formula  case  method  remark  result
the fourth intermediate in the aqueous cleavage of the Hf-O bond of Hf(OH)2F-OHf(OH)3 (a cluster model of HfO2) by H2O2 (keeping its O-O bond)  3 further explicit waters, etchant at 1 mol/L, a path on which the metal first binds the new group; at this point: with the bond whole and a new group other than water on the metal  B3LYP-D4/C-PCM  -  Hf–O_LG distance (LG: leaving group) 2.548 Å
5-layer stack of MoS2 in AbA BcB CbC BaB AcA stacking  stacking listed bottom to top, anions in uppercase  DFT-LDA  not checked against measurements  interlayer distance between the facing atomic planes of layers 1 and 2 from the bottom 2.893 Å; interlayer distance between the facing atomic planes of layers 2 and 3 from the bottom 2.927 Å; interlayer distance between the facing atomic planes of layers 3 and 4 from the bottom 2.897 Å; interlayer distance between the facing atomic planes of layers 4 and 5 from the bottom 2.893 Å
amorphous In-Ga-Zn-O (In:Ga:Zn = 1:3:6)  O atom (bonded to 2 Ga and 1 Zn at 1.86 to 2.05 Å), melt-quench model no. 3, without defects  LAK on r²SCAN geometries  such values missed their lab check; a learned potential made the glass  C_Q(¹⁷O) -4.69 MHz
Co adatom layer on Co/Si-terminated CoSi2(110)  surface cell area 1.21 nm²  rev-vdW-DF2  not checked against measurements  average formation energy per adsorbate with respect to solid Co, 0.8 adsorbates/nm² -1.18 eV; average formation energy per adsorbate with respect to solid Co, 2.5 adsorbates/nm² -1.21 eV; average formation energy per adsorbate with respect to solid Co, 4.9 adsorbates/nm² -1.06 eV; average formation energy per adsorbate with respect to solid Co, 23.9 adsorbates/nm² 0.19 eV